Calculated properties

| Compound | Symmetry | System | Method | Remark | Result |
|---|---|---|---|---|---|
| tetragonal-phase (P4mm) BaTiO3(001) with RuO2-terminated SrRuO3(001) top and bottom contacts shorted together | - | thickness 13 cation planes, terminated by BaO, SrRuO3 in the cubic perovskite structure strained to match the ferroelectric, abrupt junctions, single-domain state | RPBE on r²SCAN+rVV10 geometries | the same calculation in HSE06 missed its lab check; sensitive to spin; a band edge may be pinned at the Fermi level | electron barrier (interface that the polarization points away from) 0.77 eV; electron barrier (interface that the polarization points toward) 0.25 eV; hole barrier (interface that the polarization points away from) 1.11 eV; hole barrier (interface that the polarization points toward) 1.63 eV |
| gas-phase dissociation GaMe2(dmp)⁺ → GaMe(dmp) + CH3⁺ | - | dmp: 3-dimethylaminopropyl | ωB97M-V//ωB97X-D3(BJ) | not checked against measurements | dissociation energy at 0 K 5.77 eV |
| Ru(0001)-p(2×2)-O (θ = 1/4, hcp sites) | - | C atom (bonded to 3 H and Si; one of 3 alike) of intact adsorbed trimethyl(pyrrolidino)silane, adsorbed at a surface density of 0.99 × 10¹⁴ per cm² | r²SCAN on r²SCAN+rVV10 geometries | the hole is probably overscreened in this small cell; a charge-transfer final state, so the main line may lie higher | Bader charge of C (with the core hole, counting its charge) -1.41 e; adsorbate's gain of Bader electrons with the core hole (which overstates the charge transfer) 0.52 |
| gas-phase reaction Al(C2H5)2(EtCp) → Al(cyclo[C(CH2CH2)CHCHCHCH])(C2H5) + C2H6 | - | - | PBE0-D3(BJ) | not checked against measurements | reaction enthalpy at 298 K 55.3 kJ/mol; reaction entropy at 298 K and 1 bar 138 J/(mol K) |
| polar orthorhombic (Pca21) HfO2 with Sn on 6.25% of the cation sites | - | stress-free, one quasi-random Hf30Sn2O64 cell, uniform polarization reversal with oxygen crossing the cation planes, through Pbcm | r²SCAN+rVV10 | not checked against measurements | switching barrier 166.3 meV per formula unit; energy of the reversed state relative to the start, with the dopants left in place 0.1 meV per formula unit; spontaneous polarization (half the charge switched along c) 69.4 μC/cm² |
| fluorine-on-oxygen substitutional defect in InGaZnO4 (amorphous) | - | O site, original bond lengths Ga–O 1.86 Å, In–O 2.17 Å, Zn–O 2.18 and 2.19 Å | HISS | a learned potential made the glass; not checked against measurements; one site in one model | transition level below conduction band (+1/-1) -0.33 eV |
| amorphous mixed oxide of indium, gallium and zinc in the atomic proportions 4:1:1 | - | In atom (neighbours O at 2.07, 2.08, 2.15 and 2.18 Å; nearest metal In at 3.16 Å; 1.89 Å from the defect) with the most spin in its sphere at an O vacancy holding one H (charge 0; as H on metal; the missing O was bonded to 3 In and 1 Ga; nearest metals In at 1.8 Å, In at 1.9 Å, In at 2.5 Å, In at 3.3 Å and In at 3.4 Å) | LAK on r²SCAN geometries | not checked against measurements; a learned potential made the glass; it may ionize in a larger cell; the isotropic part lacks core polarization; this form is never the stable one in HSE06 | isotropic ¹¹⁵In hyperfine coupling 1760 MHz; principal ¹¹⁵In hyperfine value (smallest in size) 1697 MHz; principal ¹¹⁵In hyperfine value (middle in size) 1702 MHz; principal ¹¹⁵In hyperfine value (largest in size) 1881 MHz |
| cyclo[C(CH)CCCHCH] on Si-terminated IrSi(011) (axes b < a < c) | - | - | rev-vdW-DF2 | this method missed its lab check | formation energy (against CH4(g) and H2(g)) 7.31 eV |
| HCl(ads) → Cl(ads) + H(ads) on Ir(111) with 6.8 Cl atoms per nm² preadsorbed | - | cell cross-section 1.03 nm^2 | RPBE//rev-vdW-DF2 | any barrier to entering the layer is left out | energy of the transition state relative to the gas-phase reactant 0.45 eV |
| the gas-phase dissociative electron attachment e⁻ + PGMEA → CH3OCH2CH(CH3)OCO + CH3⁻ | - | parent molecule: 1-methoxy-2-propyl acetate | r²SCAN-D4//ωB97X-D3(BJ) | not checked against measurements | thermochemical threshold energy at 0 K 3.82 eV |
| alpha-quartz SiO2 | - | C interstitial (C_{i}), charge +1, spin 1/2, about C1 symmetry, nucleus: O with 2 Si at 1.58 to 1.64 Å, 3.03 Å from the atom with the most spin | r²SCAN on HSE06 geometries | a lower, rearranged state exists | quadrupole coupling eQVzz/h of ¹⁷O -5.15 MHz; net spin on the atom (in its Voronoi cell) 0.024 electrons |
| Mo | Im-3m | free-standing 1.78 nm thick (110) film, 8 atomic layers, with 7.1 F atoms/nm² adsorbed in an ordered layer on the top face, 300 K, current along [001] | DFT-r2SCAN | not checked against measurements | ballistic conductance per width 24.1 G₀/nm; ballistic conductance per cross-sectional area 1.05 ×10¹⁵ S/m²; ratio to the bulk's ballistic conductance per area 0.850; ratio to the bulk's conductivity (at the same constant relaxation time) 0.669; ratio to the clean film's ballistic conductance (along the same crystal direction) 0.780 |
| surface reaction SiH2I* → SiH2* + I* on the Ni-terminated δ-Ni2Si(100) surface (axes b < a < c) | - | - | harmonic transition-state theory on r²SCAN+rVV10//rev-vdW-DF2 | the same calculation in rev-vdW-DF2 missed its lab check on barriers; a pose with a barely broken bond is lower | log10 of the forward rate constant in s⁻¹ (200 °C) 7.5; log10 of the forward rate constant in s⁻¹ (300 °C) 8.4; log10 of the forward rate constant in s⁻¹ (400 °C) 9.1 |
| Lu2Ni3Si5 | Ibam | r2SCAN-relaxed structure, c < a < b | PBEsol + Boltzmann transport with a constant mean free path | not checked against measurements | transverse orbital magnetoresistance Δρ/ρ (averaged over three axes, with field times mean free path at 100 T nm) 4.7 %; transverse orbital magnetoresistance Δρ/ρ (averaged over three axes, with field times mean free path at 1000 T nm) 100 %; longitudinal orbital magnetoresistance Δρ/ρ (averaged over three axes, with field times mean free path at 100 T nm) 2.1 %; longitudinal orbital magnetoresistance Δρ/ρ (averaged over three axes, with field times mean free path at 1000 T nm) 33 % |
| MgO | Fm-3m | cleavage on the (110) plane | DFT-r2SCAN | this method missed its lab check; leaves out plastic flow and lattice trapping | Griffith mode-I fracture toughness (lowest over the crack front's directions) 1.10 MPa m^0.5; Griffith mode-I fracture toughness (highest over the crack front's directions) 1.15 MPa m^0.5 |
| Ni_ad on free-standing ML 2H-WSe2 | - | - | DFT-HSE06 | a hybrid suits the metal reservoir poorly; not checked against measurements | formation energy when neutral (from fcc Ni) 2.02 eV |
| hydroxylated (-111) surface of monoclinic ZrO2 with 4.5 bridging OH groups per nm² | - | surface Zr atom (bonded to 6 O, and to O of the adsorbate; 1.7 Å below the adsorbate-free surface's top heavy atom) beside intact adsorbed iPrOH, adsorbed at a surface density of 0.75 × 10¹⁴ per cm² | r²SCAN ΔSCF on r²SCAN+rVV10 geometries | its lab check passed, but had no case like this; its calibration, in a metal, may not carry over; a bond of the surface opens; less sure for a transition metal in a compound | core-level Zr 3d5/2 binding energy (from the vacuum level of the adsorbate-free surface, calibrated to one measured line) 186.16 eV |
| Si-N hydrolysis step in acidic wet etching of SiBN (modeled by the Si(OH)3-NHBH2 cluster) with aqueous H3O⁺ | - | extra explicit waters: 3, etchant: 1 M, mechanism: associative | LC-ωPBE-D3(BJ)/SMD//B3LYP-D4 | this method missed its lab check; the change with temperature is unreliable; probably too high, as the hydronium must stay beside the bond; ωB97M-V's Si-N barriers are far below those from measured etch rates | log10 of the Eyring rate per bond in s⁻¹ (80 °C, 1 mol/L of etchant) -2.6; log10 of the Eyring rate per bond in s⁻¹ (160 °C, 1 mol/L of etchant) -1.3 |
| dissociative electron attachment to gas-phase CF3CH2CH3 producing CF3⁻ and C2H5 | - | parent molecule: 1,1,1-trifluoropropane | B2GP-PLYP-D3(BJ)//ωB97X-D3(BJ) | not checked against measurements | thermochemical threshold energy at 0 K 2.55 eV |
| the reaction SiCl3OC(CH3)(CHC(CH3)(O))* → SiCl2OC(CH3)(CHC(CH3)(O))* + Cl* on Co/Si-terminated CoSi(100) | - | - | rev-vdW-DF2 | - | Si-Cl distance in the transition state (breaking bond) 2.18 Å; magnitude of the transition state's imaginary frequency (rigid slab) 144 cm-1; net Bader charge on the adsorbate in the transition state -0.89 e; zero-point correction to the forward barrier -0.01 eV |
| SiGe (space group F-43m) doped with 2.2×10²⁰ cm⁻³ In occupying 0.926% of the Ge sublattice | - | periodically doped ordered alloy, neutral impurities, r2SCAN cell parameters from before doping, excluding SOC | LAK on r²SCAN geometries | not checked against measurements | number of free holes per dopant 1 |
| gas-phase reaction SiMe2F2 → SiMeF2 + Me | - | - | a collision-limit estimate on r²SCAN-D4//PBE0-D3(BJ) | not checked against measurements | log10 of an upper bound on the high-pressure rate constant in s⁻¹ (200 °C) -23.2; log10 of an upper bound on the high-pressure rate constant in s⁻¹ (300 °C) -15.8; log10 of an upper bound on the high-pressure rate constant in s⁻¹ (400 °C) -10.7 |
| defect complex of W_Ga and H near the interface of amorphous HfO2 on amorphous InGa3Zn2O8 | - | within non-crystalline InGa3Zn2O8, 1.5 Å from interface no. 1 | DFT-HSE06 | one site in one model; includes a wider rearrangement of the stack; not checked against measurements | binding energy (positive if bound) relative to a free H atom (charge +3 before and after) 3.23 eV; binding energy (positive if bound) relative to a free H atom (charge +2 before and after) 2.46 eV; binding energy (positive if bound) relative to a free H atom (charge +1 before and after) 3.27 eV; binding energy (positive if bound) relative to a free H atom (charge 0 before and after) 2.80 eV; binding energy (positive if bound) relative to a free H atom (Fermi level at the VBM of amorphous InGa3Zn2O8) 6.56 eV; binding energy (positive if bound) relative to a free H atom (Fermi level at mid-gap of amorphous InGa3Zn2O8) 5.13 eV |
| *RuCl2(CO) → *RuCl(CO) + *Cl on RuAl(100) (Al-terminated) | - | - | optB88-vdW//rev-vdW-DF2 | this method puts whole depositions too far uphill | reaction energy (each species adsorbed separately) -0.17 eV |